DFT results

According to r²SCAN+rVV10, TaMnCrS6 (Cm) has an average distance from Mn to its 6 nearest neighbors of 2.351 Å and an average distance from Cr to its 6 nearest neighbors of 2.398 Å.